crystal, system, functional, remark, result
amorphous InGaZnO4 with 6.9 OH per nm², "band of the Si-O stretch of O bonded to Ga and Si (one mode per cell) at the reacting site after the step O-SiH2(NEt2)* + H2O → O-SiH2(OH)* + HNEt2 (earlier: SiH2(NEt2)2 binds at O-H and loses NEt2 as HNEt2), 1.2 nm² cell", r2SCAN+rVV10, "not checked against measurements; one small patch, and a learned potential made the glass; the product may have lower forms", "integrated IR absorption intensity per cell, polarised along the surface normal 4.7 km/mol"
"H-terminated diamond(111), with one H on each top C atom", "ordered monolayer of the alkene C20H40 (C-H* + R-CH=CH2 → C-CH2CH2R*, R = octadecyl)", optB88-vdW on rev-vdW-DF2 geometries, "not checked against measurements; a small difference, which magnifies errors", energy change per molecule added on taking the packing density from 3.65 to 4.56 per nm² (negative if energy is released) -3.2 eV; energy change per molecule added on taking the packing density from 4.56 to 5.21 per nm² (negative if energy is released) -2.3 eV
H-saturated Si0.5Ge0.5(100)-(2×1) with one H per dimerized surface atom, "gain peak (mostly the wag of CH2 bonded to C and N) in the infrared difference spectrum (after less before, reacting groups only, field normal to the surface, 20 cm-1 line width) of the step Si-H* + Hf(NEtMe)4 → Si-Hf(NEtMe)3* + HNEtMe, 1.2 nm² supercell", r2SCAN+rVV10, not checked against measurements; one random arrangement of the alloy; the product may have lower forms, "increase in IIR per cell, reported as one line of the same peak amplitude 6.8 km/mol"
gallium vacancy near the interface of Al2SiO5 with the (0001) surface of GaN, "d = 6.1 Å from interface 1 into GaN, (0001) Ga-face of GaN abutting Al2SiO5, NN: 4 N", HSE06, one site in one model; a broken-symmetry spin state, "net spin moment, q = +1 0.00 μ_B; d(N–N), shortest across the vacancy in the +1 charge state 3.61 Å; Hirshfeld spin population of the most spin-polarized atom, N, charge state +1 -0.76 μ_B"